First-principles data

Q: What does transition-state theory on rev-vdW-DF2//r²SCAN+rVV10 give for the reaction O-H* + B2H6 → O-B2H5* + H2 on OH-terminated amorphous Al2O3 (7.2 OH nm⁻²) (10 Pa gas pressure, 1.11 nm² cell) (remark: this method missed its lab check on sticking probabilities; a higher saddle may lie on the way; one patch of a glass that a learned potential made; other bonds change too; the slab has a lower form)?
A: The log10 of the rate constant of the reverse reaction in s⁻¹ at 250 °C is 0.8 and the decadic logarithm of the reaction probability per incident molecule at 250 °C is -6.2.

Task: estimate the transition-state theory on ωB97M-V//r²SCAN+rVV10 result for the reaction MoH(C5H5)2* + H2 → MoH2(C5H5)2* + H* (with that H on an atom that held the fragment) on amorphous SiO2 with 4.1 OH per nm², carrying the product of O-H* + MoCp2H2 → O-MoH(C5H5)2* + H2 (10 Pa gas pressure, 1.45 nm² cell) (remark: not checked against measurements; a product has no bond to the surface, and might desorb; an approximate top, which may be no true saddle; one patch of a glass that a learned potential made; other bonds change too; the precursor's own reaction is doubtful; the slab has a lower form).
Answer: log10 of the rate constant of the reverse reaction in s⁻¹ at 250 °C 1.0

Task: estimate the transition-state theory on r²SCAN+rVV10 result for the reaction HfCp(NMe2)3 → C11H22HfN3* + H* (by C-H scission; HfCp(NMe2)3 = (cyclopentadienyl)tris(dimethylamido)hafnium) at a full inhibitor layer of 1,2,4-triazole (bound by triazole → C2H3N3*; 2.7 per nm²) on pristine W(110) (10 Pa gas pressure, 1.48 nm² cell) (remark: not checked against measurements; a product has no bond to the surface, and might desorb; with estimated vibrations).
Answer: log10 of the rate constant of the reverse reaction in s⁻¹ at 250 °C 11.5

Q: What does transition-state theory on r²SCAN+rVV10 give for the reaction C5HF6O2* + H2O → Hhfac + OH* at a full inhibitor layer of hexafluoroacetylacetone (enol) (bound by Hhfac → C5HO2F6* + ½ H2; 2.5 per nm²) on pristine Ru(0001) (10 Pa gas pressure, 1.57 nm² cell) (remark: this method missed its lab check on layers' densities and losses)?
A: The log10 of the rate constant of the reverse reaction in s⁻¹ at 250 °C is 12.6, the Arrhenius activation energy for desorption of the gaseous product at 250 °C is 1.70 eV, the log10 of the prefactor of desorption of the gaseous product in s⁻¹ at 250 °C is 20.8, the log10 k in s⁻¹ for the product desorption step at 250 °C is 4.4 and the decadic logarithm of the reaction probability per incident molecule at 250 °C is -11.7.

Task: estimate the transition-state theory on rev-vdW-DF2//r²SCAN+rVV10 result for the reaction MoO2Br2 → MoO2Br* + Br* at a full inhibitor layer of bis(dimethylamino)dimethylsilane (bound by SiMe2(NMe2)2 → SiC6H17N2* + ½ H2; 2.0 per nm²), less one molecule per cell, on pristine Mo(110) (10 Pa gas pressure, 1.54 nm² cell) (remark: not checked against measurements; an unconfirmed saddle; other bonds change too; with estimated vibrations).
Answer: log10 of the rate constant of the reverse reaction in s⁻¹ at 400 °C 8.3

Task: estimate the transition-state theory on r²SCAN+rVV10 result for the reaction RuO4 → RuO3* + O* at a full inhibitor layer of trichloro(propyl)silane (bound by Si(nPr)Cl3 → SiC3H7Cl2* + Cl*; 1.7 per nm²) on TiN(100) (clean surface) (10 Pa gas pressure, 1.78 nm² cell) (remark: not checked against measurements; with estimated vibrations).
Answer: log10 of the rate constant of the reverse reaction in s⁻¹ at 250 °C 7.9

Task: estimate the transition-state theory on ωB97M-V//r²SCAN+rVV10 result for the reaction O-H* + Ru(tmm)(CO)3 → O-Ru(CO)3(tmm·H)* (Ru(tmm)(CO)3 = tricarbonyl(trimethylenemethane)ruthenium) at a full inhibitor layer of butylphosphonic acid (bound by BuPO3H2 + OH* → PC4H10O3* + H2O; 3.3 per nm²), less one molecule per cell, on OH-terminated amorphous HfO2 (6.7 OH nm⁻²) (10 Pa gas pressure, 1.19 nm² cell) (remark: not checked against measurements; a product has no bond to the surface, and might desorb; from a constrained structure, not a true saddle; one patch of a glass that a learned potential made; the true top may be higher; with estimated vibrations).
Answer: log10 of the rate constant of the reverse reaction in s⁻¹ at 250 °C 3.0

Task: estimate the transition-state theory on r²SCAN+rVV10 result for the reaction [C5H7O2]* + Hf(MeCp)2Me(OMe) → Me* + [C5H7O2]Hf(MeCp)2(OMe)* (Hf(MeCp)2Me(OMe) = methoxo(methyl)bis(methylcyclopentadienyl)hafnium) at a full inhibitor layer of acetylacetone (enol) (bound by Hacac → C5H7O2* + ½ H2; 2.7 per nm²) on pristine Cu(111) (10 Pa gas pressure, 1.48 nm² cell) (remark: not checked against measurements; a product has no bond to the surface, and might desorb; from a constrained structure, not a true saddle; the true top may be higher; with estimated vibrations).
Answer: log10 of the rate constant of the reverse reaction in s⁻¹ at 250 °C -4.9

Q: What does transition-state theory on rev-vdW-DF2//r²SCAN+rVV10 give for the reaction N-H* + MoCl5 → N-MoCl4* + HCl at a full inhibitor layer of pinacolborane (bound by HBpin + H* → BC6H12O2* + H2; 1.7 per nm²) on amorphous Si3N4, surface groups: 4.3 NH2/nm² + 4.3 NH/nm² (10 Pa gas pressure, 1.16 nm² cell) (remark: not checked against measurements; its edge-sharing tetrahedra may be unusually reactive; one patch of a glass that a learned potential made; other bonds change too; the slab has a lower form; with estimated vibrations)?
A: The log10 of the rate constant of the reverse reaction in s⁻¹ at 400 °C is 6.1.